Relaxed structures from a DFT study of Co substituting for Al at the coincidence interface of IrAl(110) with O-terminated α-quartz SiO2(0001)

They can include metastable forms and reference structures, such as a clean host or a free molecule. Learned potentials proposed many of the starting structures, and made any amorphous part.

A periodic cell (Al63CoIr64, net moment 2.7 μB), relaxed in r2SCAN:
128
Lattice="11.9744 0 0 0 11.9744 0 0 0 11.9744" pbc="T T T"
Ir 5.989 0.002 0.002
Ir 8.976 0.002 0.003
Ir 5.99 2.992 0.002
Ir 8.977 2.992 0.003
Ir 0.001 5.99 0.002
Ir 2.991 5.99 0.002
Ir 5.987 5.987 0.001
Ir 8.98 5.987 0.001
Ir 0.001 8.977 0.002
Ir 2.991 8.978 0.002
Ir 5.986 8.981 0.001
Ir 8.979 8.98 0.001
Co 1.496 1.497 1.497
Al 4.452 1.497 1.497
Al 7.483 1.497 1.497
Al 10.514 1.496 1.497
Al 1.496 4.453 1.497
Al 4.487 4.489 1.497
Al 7.483 4.489 1.497
Al 10.479 4.488 1.497
Al 1.496 7.484 1.497
Al 4.487 7.484 1.497
Al 7.483 7.484 1.497
Al 10.479 7.484 1.497
Al 1.495 10.514 1.497
Al 4.487 10.479 1.497
Al 7.483 10.479 1.497
Al 10.479 10.479 1.497
Ir 5.989 0.002 2.992
Ir 8.976 0.002 2.992
Ir 3.007 3.007 3.008
Ir 5.99 2.992 2.992
Ir 8.977 2.992 2.992
Ir 11.96 3.006 3.008
Ir 0.001 5.99 2.993
Ir 2.991 5.99 2.992
Ir 5.987 5.987 2.994
Ir 8.98 5.987 2.994
Ir 0.001 8.977 2.992
Ir 2.991 8.978 2.992
Ir 5.986 8.981 2.994
Ir 8.979 8.98 2.994
Ir 3.005 11.962 3.007
Ir 11.959 11.961 3.008
Al 1.496 1.497 4.454
Al 4.487 1.497 4.488
Al 7.483 1.497 4.489
Al 10.479 1.497 4.489
Al 1.496 4.489 4.488
Al 4.487 4.488 4.488
Al 7.483 4.488 4.488
Al 10.479 4.488 4.488
Al 1.496 7.484 4.489
Al 4.487 7.484 4.488
Al 7.483 7.484 4.491
Al 10.479 7.484 4.488
Al 1.496 10.479 4.488
Al 4.487 10.48 4.488
Al 7.483 10.48 4.488
Al 10.479 10.479 4.488
Ir 0.001 0.002 5.991
Ir 2.991 0.002 5.991
Ir 5.986 0 5.988
Ir 8.979 0 5.988
Ir 0.001 2.992 5.991
Ir 2.991 2.992 5.991
Ir 5.986 2.993 5.988
Ir 8.98 2.993 5.988
Ir -0.001 5.987 5.988
Ir 2.992 5.987 5.988
Ir 5.985 5.986 5.987
Ir 8.981 5.986 5.987
Ir -0.001 8.98 5.988
Ir 2.992 8.981 5.988
Ir 5.985 8.982 5.987
Ir 8.981 8.982 5.987
Al 1.496 1.497 7.484
Al 4.488 1.497 7.485
Al 7.483 1.497 7.485
Al 10.478 1.497 7.484
Al 1.496 4.489 7.485
Al 4.487 4.488 7.485
Al 7.483 4.491 7.485
Al 10.479 4.488 7.485
Al 1.496 7.484 7.484
Al 4.49 7.484 7.485
Al 7.483 7.484 7.484
Al 10.476 7.484 7.484
Al 1.496 10.479 7.484
Al 4.487 10.48 7.484
Al 7.483 10.477 7.484
Al 10.479 10.48 7.484
Ir 0.001 0.002 8.978
Ir 2.991 0.002 8.978
Ir 5.986 0 8.981
Ir 8.98 0 8.981
Ir 0.001 2.992 8.978
Ir 2.991 2.992 8.978
Ir 5.987 2.993 8.981
Ir 8.98 2.993 8.981
Ir -0.001 5.987 8.981
Ir 2.992 5.987 8.981
Ir 5.985 5.986 8.982
Ir 8.981 5.986 8.982
Ir -0.001 8.98 8.981
Ir 2.992 8.98 8.981
Ir 5.985 8.982 8.982
Ir 8.981 8.982 8.982
Al 1.496 1.497 10.515
Al 4.487 1.497 10.48
Al 7.483 1.497 10.48
Al 10.479 1.497 10.481
Al 1.496 4.488 10.481
Al 4.487 4.488 10.481
Al 7.483 4.488 10.481
Al 10.479 4.488 10.481
Al 1.496 7.484 10.48
Al 4.487 7.484 10.481
Al 7.483 7.484 10.478
Al 10.479 7.484 10.481
Al 1.496 10.479 10.481
Al 4.487 10.48 10.481
Al 7.483 10.48 10.481
Al 10.479 10.479 10.481
Ir 3.007 3.006 11.961
Ir 11.961 3.006 11.962
Ir 3.006 11.962 11.961
Ir 11.96 11.961 11.961

A periodic cell (Al62CoIr63O72Si30, net moment 1.9 μB), relaxed in r2SCAN with the first 38 atoms held:
228
Lattice="0 8.4671 0 -14.9678 0 0 -0.5509 -0.9643 24.3807" pbc="T T T"
Al -13.237 5.798 0.03
Ir -11.654 3.869 0.143
Al -4.306 5.952 0.079
Ir -8.662 8.091 0.149
Ir -5.742 3.913 0.219
Ir -14.893 3.962 0.206
Ir -8.649 4.043 0.19
Ir -2.746 4.045 0.237
Ir -14.695 8.234 0.212
Ir -11.917 8.236 0.198
Ir -2.844 8.154 0.217
Ir -5.69 8.269 0.213
Si -12.215 1.579 21.498
Si -9.733 5.807 21.552
Si -14.733 5.739 21.717
Si -7.29 1.727 21.75
Si -2.18 1.705 21.793
Si -4.706 5.992 21.775
O -13.592 0.952 21.983
O -0.994 4.904 22.312
O -10.976 5.304 22.412
O -5.91 1.82 22.624
O -8.476 5.984 22.592
O -3.346 6.146 22.655
O -8.473 1.477 22.832
O -11.264 1.665 22.831
O -3.3 1.253 22.92
O -0.937 1.65 22.893
O -5.817 5.534 22.92
O -13.713 5.913 22.992
Al -14.182 0.908 23.604
Al -2.096 5.154 23.636
Al -4.886 0.878 23.799
Al -7.585 5.045 23.811
Al -10.874 5.057 24.145
Al -10.785 0.637 24.218
Al -1.925 0.715 24.338
Al -7.863 0.76 24.372
Al -13.238 3.764 2.091
Al -10.239 3.79 2.136
Al -10.266 8.015 2.077
Al -1.269 8.02 2.148
Ir -14.768 1.713 2.201
Ir -11.744 1.671 2.183
Ir -8.777 1.663 2.152
Ir -5.779 1.687 2.214
Ir -2.783 1.677 2.19
Al -7.263 3.801 2.173
Al -4.268 3.779 2.194
Al -1.298 3.814 2.226
Ir -14.744 5.906 2.187
Ir -11.762 5.901 2.157
Ir -8.781 5.915 2.183
Ir -5.782 5.913 2.197
Ir -2.769 5.937 2.238
Al -13.276 8.041 2.215
Al -7.261 8.008 2.17
Al -4.278 8.042 2.224
Al -10.283 1.679 4.234
Al -13.27 5.917 4.24
Al -10.259 5.917 4.237
Al -7.286 5.921 4.249
Al -13.253 1.689 4.251
Al -7.274 1.677 4.251
Al -4.274 1.684 4.271
Al -1.288 1.688 4.255
Ir -14.747 3.795 4.306
Ir -11.767 3.803 4.274
Ir -8.77 3.779 4.278
Ir -5.779 3.799 4.302
Ir -2.784 3.803 4.309
Al -4.279 5.925 4.264
Al -1.269 5.929 4.278
Ir -14.762 8.044 4.305
Ir -11.76 8.015 4.282
Ir -8.782 8.036 4.279
Ir -5.78 8.026 4.307
Ir -2.772 8.034 4.321
Ir -8.765 5.9 6.347
Ir -14.759 1.675 6.39
Ir -11.764 1.675 6.359
Ir -8.783 1.68 6.355
Ir -5.77 1.668 6.367
Ir -2.777 1.685 6.375
Al -13.275 3.8 6.423
Al -10.272 3.793 6.398
Al -7.255 3.794 6.417
Al -4.294 3.798 6.413
Al -1.266 3.8 6.424
Ir -14.757 5.926 6.385
Ir -11.771 5.912 6.357
Ir -5.78 5.914 6.371
Ir -2.776 5.911 6.375
Al -13.262 8.033 6.435
Al -10.274 8.03 6.41
Al -7.281 8.028 6.419
Al -4.267 8.031 6.446
Al -1.293 8.038 6.462
Al -7.274 1.695 8.446
Ir -11.752 3.798 8.442
Ir -8.77 3.797 8.443
Ir -2.796 3.82 8.43
Al -10.25 5.928 8.429
Ir -8.78 8.038 8.447
Al -13.25 1.716 8.499
Al -10.295 1.676 8.524
Al -4.256 1.677 8.531
Al -1.3 1.69 8.548
Ir -14.786 3.823 8.5
Ir -5.738 3.796 8.477
Al -13.298 5.903 8.531
Al -7.266 5.903 8.522
Al -4.274 5.943 8.5
Ir -14.732 8.041 8.521
Ir -11.776 8.037 8.492
Ir -5.801 8.028 8.48
Ir -2.785 8.046 8.497
Al -1.293 5.946 8.552
Ir -11.721 5.837 10.442
Ir -5.805 1.649 10.478
Ir -14.728 1.719 10.514
Ir -8.762 1.673 10.489
Ir -5.778 5.839 10.536
Ir -8.789 5.91 10.502
Ir -2.833 1.454 10.643
Ir -11.762 1.73 10.584
Al -10.235 3.808 10.632
Ir -14.792 5.877 10.604
Ir -2.81 6.112 10.582
Co -7.318 8.028 10.695
Ir -4.111 3.792 10.88
Ir -1.455 3.76 10.878
Ir -13.254 8.031 10.858
Al -10.368 7.908 11.131
Al -7.235 3.65 11.156
Al -13.275 3.747 11.176
Al -4.566 7.903 11.305
Al -1.02 -0.384 11.363
Al -7.271 5.952 12.511
Al -10.026 1.677 12.573
Al -4.569 1.8 12.59
Al -12.872 6.078 12.579
Al -2.078 5.192 12.813
Al -1.057 2.234 12.878
O -10.355 -0.044 13.004
O -7.536 4.205 12.987
O -13.127 4.292 12.994
O -4.853 0.007 13.089
O -1.077 0.311 13.124
O -2.218 3.689 13.82
O -9.486 2.604 13.902
O -6.847 6.852 13.885
O -14.736 2.484 14.015
O -2.022 6.503 13.959
O -12.152 6.72 13.999
O -4.503 2.475 14.157
Si -8.418 3.72 14.315
Si -5.82 -0.491 14.354
Si -13.738 3.653 14.408
Si -11.137 7.89 14.374
Si -1.357 7.862 14.487
Si -3.491 3.488 14.847
O -6.662 0.768 14.901
O -9.18 5.03 14.869
O -11.915 0.696 14.98
O -14.503 4.913 15.072
O -4.243 4.881 15.158
O -2.247 0.425 15.37
O -12.579 3.155 15.43
O -7.382 3.217 15.448
O -15.049 7.442 15.424
O -9.997 7.435 15.429
O -4.882 7.413 15.542
Si -6.916 1.814 16.102
Si -9.473 6.055 16.086
Si -12.065 1.795 16.154
O -2.824 2.906 16.192
Si -14.564 6.081 16.181
Si -4.479 6.035 16.267
Si -2.225 1.466 16.608
O -10.633 2.02 16.864
O -13.121 6.31 16.855
O -8.119 6.312 16.926
O -5.565 2.029 16.966
O -8.088 1.266 17.067
O -0.736 1.696 17.142
O -10.611 5.47 17.072
O -3.114 6.29 17.069
O -13.118 1.282 17.276
O -5.616 5.591 17.324
O -0.623 5.604 17.347
O -3.219 0.933 17.758
Si -9.485 1.449 17.85
Si -11.991 5.742 17.866
Si -7.068 5.737 18.005
Si -14.469 1.448 18.141
Si -2.018 5.798 18.131
Si -4.67 1.494 18.198
O -9.877 0.009 18.466
O -12.437 4.339 18.528
O -7.515 4.284 18.545
O -5.411 0.248 18.872
O -2.506 4.443 18.875
O -14.788 0.115 19.004
O -11.803 6.829 19.043
O -9.312 2.478 19.083
O -14.356 2.695 19.16
O -4.474 2.694 19.261
O -7.013 6.717 19.298
O -1.87 6.933 19.26
Si -10.802 -0.545 19.676
Si -8.435 3.661 19.72
Si -13.303 3.768 19.766
Si -3.511 3.781 19.948
Si -6.229 -0.536 19.997
Si -0.908 -0.499 20.025
O -11.601 0.691 20.304
O -9.392 4.777 20.35
O -14.103 4.987 20.444
O -1.888 0.636 20.647
O -4.48 4.88 20.638
O -7.242 0.467 20.737
O -12.378 3.067 20.879
O -7.487 3.086 20.907
O -9.94 7.251 20.853
O -2.628 3.072 21.111
O -5.172 7.373 21.104
O -15.152 7.219 21.242

A periodic cell (Al62CoIr63O72Si30, net moment 2.6 μB), relaxed in r2SCAN with the first 38 atoms held:
228
Lattice="0 8.4671 0 -14.9678 0 0 -0.5509 -0.9643 24.3807" pbc="T T T"
Al -13.237 5.798 0.03
Ir -11.654 3.869 0.143
Al -4.306 5.952 0.079
Ir -8.662 8.091 0.149
Ir -5.742 3.913 0.219
Ir -14.893 3.962 0.206
Ir -8.649 4.043 0.19
Ir -2.746 4.045 0.237
Ir -14.695 8.234 0.212
Ir -11.917 8.236 0.198
Ir -2.844 8.154 0.217
Ir -5.69 8.269 0.213
Si -12.215 1.579 21.498
Si -9.733 5.807 21.552
Si -14.733 5.739 21.717
Si -7.29 1.727 21.75
Si -2.18 1.705 21.793
Si -4.706 5.992 21.775
O -13.592 0.952 21.983
O -0.994 4.904 22.312
O -10.976 5.304 22.412
O -5.91 1.82 22.624
O -8.476 5.984 22.592
O -3.346 6.146 22.655
O -8.473 1.477 22.832
O -11.264 1.665 22.831
O -3.3 1.253 22.92
O -0.937 1.65 22.893
O -5.817 5.534 22.92
O -13.713 5.913 22.992
Al -14.182 0.908 23.604
Al -2.096 5.154 23.636
Al -4.886 0.878 23.799
Al -7.585 5.045 23.811
Al -10.874 5.057 24.145
Al -10.785 0.637 24.218
Al -1.925 0.715 24.338
Al -7.863 0.76 24.372
Al -13.237 3.764 2.091
Al -10.24 3.79 2.138
Al -10.267 8.014 2.076
Al -1.268 8.02 2.147
Ir -14.768 1.713 2.201
Ir -11.744 1.671 2.183
Ir -8.777 1.662 2.153
Ir -5.779 1.687 2.213
Ir -2.784 1.678 2.189
Al -7.264 3.801 2.174
Al -4.269 3.779 2.195
Al -1.297 3.814 2.227
Ir -14.744 5.906 2.188
Ir -11.763 5.901 2.157
Ir -8.781 5.915 2.183
Ir -5.782 5.913 2.197
Ir -2.769 5.937 2.237
Al -13.277 8.041 2.214
Al -7.261 8.008 2.168
Al -4.277 8.041 2.223
Al -13.254 1.69 4.25
Al -10.284 1.68 4.234
Al -13.269 5.916 4.241
Al -10.26 5.915 4.237
Al -7.288 5.918 4.249
Al -7.274 1.679 4.251
Al -4.275 1.685 4.27
Al -1.287 1.689 4.254
Ir -14.746 3.796 4.309
Ir -11.767 3.803 4.277
Ir -8.77 3.778 4.282
Ir -5.782 3.798 4.305
Ir -2.785 3.803 4.309
Al -4.28 5.923 4.263
Al -1.268 5.928 4.278
Ir -14.762 8.044 4.305
Ir -11.762 8.015 4.279
Ir -8.781 8.036 4.277
Ir -5.78 8.025 4.304
Ir -2.771 8.035 4.318
Ir -8.764 5.902 6.347
Ir -14.76 1.675 6.39
Ir -11.766 1.673 6.356
Ir -8.781 1.676 6.356
Ir -5.772 1.665 6.37
Ir -2.778 1.685 6.373
Al -13.269 3.801 6.434
Al -10.273 3.793 6.407
Al -7.265 3.793 6.432
Al -4.296 3.798 6.412
Al -1.266 3.801 6.423
Ir -14.757 5.927 6.386
Ir -11.771 5.914 6.357
Ir -5.782 5.916 6.372
Ir -2.777 5.911 6.373
Al -13.263 8.032 6.438
Al -10.283 8.029 6.395
Al -7.279 8.026 6.409
Al -4.26 8.03 6.431
Al -1.291 8.038 6.464
Ir -2.797 3.821 8.428
Al -10.244 5.923 8.427
Ir -8.777 8.03 8.429
Al -13.255 1.718 8.491
Al -10.3 1.683 8.502
Al -7.273 1.701 8.457
Al -4.254 1.677 8.527
Al -1.302 1.69 8.545
Ir -14.792 3.828 8.499
Ir -11.753 3.807 8.45
Ir -8.772 3.801 8.466
Ir -5.738 3.801 8.478
Al -13.298 5.908 8.538
Al -7.267 5.894 8.534
Al -4.272 5.938 8.501
Ir -14.735 8.04 8.529
Ir -11.771 8.033 8.494
Ir -5.795 8.023 8.467
Ir -2.791 8.045 8.495
Al -1.294 5.947 8.55
Ir -11.694 5.825 10.436
Ir -8.798 1.631 10.474
Ir -14.737 1.726 10.506
Ir -5.781 1.655 10.481
Ir -8.796 5.948 10.53
Al -7.315 -0.416 10.615
Ir -2.834 1.46 10.644
Ir -11.765 1.721 10.552
Ir -14.797 5.877 10.607
Ir -5.766 5.86 10.551
Ir -2.811 6.109 10.585
Co -10.25 3.786 10.714
Ir -13.227 -0.427 10.847
Ir -4.098 3.795 10.9
Ir -1.45 3.764 10.882
Al -7.295 3.626 11.117
Al -13.246 3.75 11.159
Al -10.414 7.924 11.165
Al -4.508 7.908 11.327
Al -0.991 -0.378 11.361
Al -7.234 5.886 12.528
Al -10.032 1.739 12.565
Al -4.577 1.806 12.603
Al -12.87 6.081 12.564
Al -2.079 5.19 12.818
Al -1.052 2.239 12.879
O -10.383 0.008 13.003
O -7.541 4.164 12.988
O -13.114 4.293 12.985
O -4.842 0.008 13.1
O -1.074 0.314 13.124
O -2.216 3.687 13.828
O -9.483 2.58 13.948
O -6.855 6.868 13.859
O -14.725 2.488 14.008
O -2.025 6.506 13.959
O -12.152 6.735 13.981
O -4.503 2.473 14.173
Si -8.419 3.706 14.33
Si -11.144 -0.56 14.371
Si -5.822 -0.49 14.355
Si -13.729 3.659 14.4
Si -1.358 7.865 14.486
O -6.664 0.769 14.903
Si -3.488 3.487 14.856
O -9.171 5.029 14.867
O -11.93 0.692 15.004
O -14.498 4.919 15.06
O -4.24 4.881 15.164
O -2.247 0.43 15.369
O -12.575 3.162 15.429
O -15.052 7.444 15.423
O -9.994 7.436 15.41
O -7.372 3.222 15.463
O -4.897 7.405 15.546
Si -6.913 1.813 16.108
Si -9.473 6.06 16.078
Si -12.066 1.804 16.163
O -2.822 2.909 16.202
Si -14.566 6.081 16.176
Si -4.483 6.032 16.274
Si -2.223 1.466 16.611
O -10.632 2.029 16.87
O -13.125 6.31 16.855
O -8.12 6.316 16.923
O -5.561 2.023 16.97
O -8.087 1.266 17.071
O -0.734 1.695 17.143
O -10.614 5.478 17.063
O -3.119 6.296 17.075
O -13.115 1.299 17.291
O -5.62 5.586 17.33
O -0.628 5.599 17.337
O -3.215 0.929 17.762
Si -9.485 1.449 17.853
Si -11.993 5.743 17.863
Si -7.074 5.737 18.004
Si -14.47 1.454 18.149
Si -2.018 5.796 18.13
Si -4.667 1.489 18.202
O -9.881 0.007 18.463
O -12.438 4.339 18.525
O -7.523 4.284 18.544
O -5.408 0.241 18.872
O -2.509 4.442 18.873
O -14.787 0.12 19.009
O -11.805 6.827 19.041
O -9.311 2.472 19.091
O -14.365 2.702 19.167
O -4.473 2.689 19.266
O -7.018 6.716 19.299
O -1.863 6.929 19.261
Si -10.804 -0.546 19.674
Si -8.437 3.66 19.722
Si -13.303 3.77 19.765
Si -3.511 3.78 19.949
Si -6.231 -0.538 19.997
Si -0.907 -0.499 20.027
O -11.602 0.689 20.305
O -9.394 4.776 20.351
O -14.1 4.992 20.444
O -1.891 0.634 20.647
O -4.479 4.879 20.639
O -7.241 0.468 20.735
O -12.378 3.067 20.876
O -7.485 3.088 20.909
O -9.94 7.25 20.851
O -2.626 3.073 21.111
O -5.175 7.372 21.104
O -15.153 7.22 21.246

A periodic cell (Al62CoIr63O72Si30, net moment 3.3 μB), relaxed in r2SCAN with the first 38 atoms held:
228
Lattice="0 8.4671 0 -14.9678 0 0 -0.5509 -0.9643 24.3807" pbc="T T T"
Al -13.237 5.798 0.03
Ir -11.654 3.869 0.143
Al -4.306 5.952 0.079
Ir -8.662 8.091 0.149
Ir -5.742 3.913 0.219
Ir -14.893 3.962 0.206
Ir -8.649 4.043 0.19
Ir -2.746 4.045 0.237
Ir -14.695 8.234 0.212
Ir -11.917 8.236 0.198
Ir -2.844 8.154 0.217
Ir -5.69 8.269 0.213
Si -12.215 1.579 21.498
Si -9.733 5.807 21.552
Si -14.733 5.739 21.717
Si -7.29 1.727 21.75
Si -2.18 1.705 21.793
Si -4.706 5.992 21.775
O -13.592 0.952 21.983
O -0.994 4.904 22.312
O -10.976 5.304 22.412
O -5.91 1.82 22.624
O -8.476 5.984 22.592
O -3.346 6.146 22.655
O -8.473 1.477 22.832
O -11.264 1.665 22.831
O -3.3 1.253 22.92
O -0.937 1.65 22.893
O -5.817 5.534 22.92
O -13.713 5.913 22.992
Al -14.182 0.908 23.604
Al -2.096 5.154 23.636
Al -4.886 0.878 23.799
Al -7.585 5.045 23.811
Al -10.874 5.057 24.145
Al -10.785 0.637 24.218
Al -1.925 0.715 24.338
Al -7.863 0.76 24.372
Al -13.238 3.764 2.09
Al -10.239 3.791 2.135
Al -10.267 8.015 2.075
Al -1.268 8.02 2.146
Ir -14.768 1.713 2.199
Ir -11.744 1.672 2.182
Ir -8.777 1.664 2.151
Ir -5.778 1.689 2.212
Ir -2.783 1.678 2.188
Al -7.263 3.802 2.173
Al -4.268 3.78 2.193
Al -1.298 3.814 2.226
Ir -14.745 5.906 2.186
Ir -11.762 5.901 2.156
Ir -8.78 5.916 2.181
Ir -5.781 5.914 2.195
Ir -2.768 5.938 2.236
Al -13.277 8.041 2.213
Al -7.26 8.009 2.167
Al -4.278 8.042 2.223
Al -13.254 1.69 4.247
Al -10.282 1.679 4.231
Al -7.272 1.68 4.248
Al -13.27 5.916 4.237
Al -10.258 5.918 4.234
Al -7.285 5.922 4.246
Al -4.273 1.685 4.268
Al -1.287 1.689 4.252
Ir -14.747 3.795 4.305
Ir -11.765 3.803 4.273
Ir -8.769 3.779 4.277
Ir -5.777 3.801 4.301
Ir -2.784 3.804 4.308
Al -4.279 5.926 4.263
Al -1.269 5.928 4.276
Ir -14.761 8.044 4.304
Ir -11.762 8.015 4.277
Ir -8.779 8.039 4.276
Ir -5.78 8.027 4.304
Ir -2.771 8.035 4.318
Ir -8.763 5.905 6.343
Ir -14.758 1.676 6.387
Ir -11.765 1.673 6.355
Ir -8.779 1.682 6.354
Ir -5.77 1.668 6.366
Ir -2.777 1.685 6.371
Al -13.274 3.799 6.421
Al -10.272 3.795 6.399
Al -7.252 3.798 6.411
Al -4.291 3.801 6.414
Al -1.268 3.801 6.424
Ir -14.756 5.924 6.382
Ir -11.772 5.912 6.353
Ir -5.78 5.921 6.371
Ir -2.776 5.911 6.373
Al -13.262 8.032 6.436
Al -10.281 8.031 6.39
Al -7.282 8.029 6.418
Al -4.262 8.032 6.433
Al -1.29 8.038 6.461
Ir -11.758 3.8 8.44
Ir -8.758 3.807 8.438
Ir -2.794 3.819 8.435
Al -10.245 5.924 8.413
Ir -8.793 8.046 8.439
Al -13.251 1.711 8.495
Al -10.297 1.682 8.506
Al -7.263 1.702 8.455
Al -4.25 1.679 8.523
Al -1.301 1.687 8.546
Ir -14.785 3.823 8.495
Ir -5.743 3.806 8.47
Al -13.3 5.902 8.53
Al -7.27 5.903 8.538
Al -4.274 5.939 8.503
Al -1.293 5.947 8.547
Ir -14.734 8.043 8.514
Ir -11.759 8.032 8.5
Ir -5.797 8.028 8.474
Ir -2.79 8.045 8.489
Ir -11.702 5.82 10.429
Ir -14.726 1.706 10.508
Ir -8.776 1.719 10.472
Ir -5.764 1.657 10.48
Ir -8.816 5.949 10.515
Al -7.359 -0.384 10.616
Ir -2.825 1.476 10.639
Ir -11.768 1.759 10.553
Al -10.224 3.807 10.648
Ir -14.796 5.907 10.596
Ir -5.773 5.871 10.553
Ir -2.807 6.114 10.582
Ir -4.097 3.809 10.91
Ir -1.431 3.776 10.884
Ir -13.192 8.025 10.867
Co -10.532 7.968 11.047
Al -7.212 3.645 11.146
Al -13.322 3.764 11.17
Al -4.505 7.915 11.321
Al -1.025 -0.374 11.362
Al -7.259 5.913 12.521
Al -9.854 1.573 12.604
Al -4.556 1.812 12.602
Al -12.816 6.092 12.583
Al -2.088 5.187 12.819
Al -1.053 2.241 12.878
O -7.517 4.189 12.998
O -13.12 4.303 12.982
O -10.351 -0.024 13.106
O -4.841 0.015 13.095
O -1.073 0.313 13.125
O -2.216 3.683 13.828
O -6.87 6.894 13.848
O -9.451 2.592 13.916
O -14.722 2.49 14.001
O -2.02 6.505 13.956
O -12.142 6.699 14.034
O -4.5 2.471 14.176
Si -5.823 -0.479 14.349
Si -8.403 3.721 14.332
Si -13.725 3.657 14.401
Si -11.151 7.891 14.424
Si -1.35 7.862 14.488
O -6.66 0.782 14.902
Si -3.486 3.486 14.86
O -9.169 5.035 14.872
O -11.98 0.652 15.057
O -14.498 4.909 15.072
O -4.236 4.881 15.165
O -2.24 0.426 15.373
O -12.57 3.153 15.425
O -15.045 7.439 15.423
O -7.364 3.233 15.471
O -10.02 7.429 15.493
O -4.902 7.402 15.537
Si -6.909 1.82 16.112
Si -9.477 6.042 16.105
Si -12.074 1.8 16.178
O -2.819 2.906 16.204
Si -14.558 6.078 16.18
Si -4.481 6.034 16.272
Si -2.22 1.463 16.613
O -10.627 2.023 16.863
O -13.117 6.302 16.862
O -8.119 6.299 16.939
O -5.556 2.024 16.973
O -8.083 1.27 17.072
O -0.733 1.697 17.149
O -10.608 5.428 17.085
O -3.116 6.302 17.071
O -13.112 1.331 17.331
O -5.612 5.586 17.332
O -0.626 5.603 17.342
O -3.214 0.926 17.763
Si -9.484 1.449 17.851
Si -11.989 5.726 17.87
Si -7.064 5.729 18.014
Si -2.018 5.798 18.129
Si -14.479 1.462 18.168
Si -4.664 1.488 18.205
O -9.875 0.01 18.471
O -12.453 4.326 18.527
O -7.506 4.275 18.554
O -5.408 0.239 18.872
O -2.513 4.443 18.869
O -14.792 0.119 19.015
O -11.792 6.815 19.043
O -9.312 2.476 19.088
O -14.392 2.704 19.197
O -4.47 2.685 19.271
O -7.01 6.71 19.307
O -1.867 6.926 19.265
Si -10.802 -0.548 19.676
Si -8.436 3.659 19.724
Si -13.314 3.767 19.773
Si -3.509 3.781 19.949
Si -6.228 -0.538 20
Si -0.912 -0.502 20.031
O -11.605 0.685 20.306
O -9.392 4.779 20.349
O -14.097 5 20.445
O -1.897 0.632 20.649
O -4.479 4.879 20.639
O -7.239 0.469 20.735
O -12.381 3.067 20.88
O -7.489 3.089 20.914
O -9.939 7.252 20.857
O -2.623 3.075 21.112
O -5.171 7.375 21.109
O -15.159 7.22 21.252
